Calculated properties

DFT (r2SCAN) gives SiW (P4/nmm, no. 129) a B$_{0}$ of 257 GPa.
PBEsol, with the gap widened to HSE06's predicts that SnGeO4 (Cmmm) has an ion-clamped dielectric constant (E$_{g}$ increased to the HSE06 value) of 4.1 and a static dielectric constant with the band gap corrected to the HSE06 value of 13.6.
Boltzmann equation in r²SCAN+U predicts that Ca$_{2}$MoO$_{6}$Ta (P2$_{1}$/c, no. 14) (temperature: 300) has an average phonon linewidth-to-frequency ratio at 300 K from the Boltzmann transport equation with r2SCAN+U of 1.85 % and a coherence fraction κ$_{C}$/κ$_{L}$ at 300 K (r2SCAN+U, BTE) of 8.09 %.
DFT (r2SCAN) gives perovskite zinc metagermanate (Pnma, no. 62) a computed Kane energy at the minimum direct band gap of 0.00 eV.